Computed values

Within DFT (LDA), BeZnTe₂ [P-4m2, tetragonal] (+0.75% uniaxial deformation along [001]) is found to have a calculated smallest direct gap of 1.956 eV.